DFT results

crystal	symmetry	case	functional	result
CrIr	Cmmm	-	DFT-PBEsol	density of states within about 0.2 eV of the Fermi level 0.997 states/eV per atom; mean Fermi velocity 2.845 10⁵ m/s
RhPt(1 1 0) surface	I41/amd	d_slab = 8.2 Å	DFT-r2SCAN	density of states within about 0.2 eV of the Fermi level 1.866 states/eV per atom